Calculated properties

crystal & space group & method & magnetic moment per atom [μ_B/atom] & expt. \\
\hline
Fe₂O₃ & P3₁21, no. 152 & DFT (PBE) & 0.00 & Fe2O3 (γ, Fd-3m): saturation moment per atom 0.48 μB (per Fe8/3O4 formula unit) \\
CuRbTe₃Ti & P2₁/m, no. 11 & r2SCAN+rVV10 & 0.00 & - \\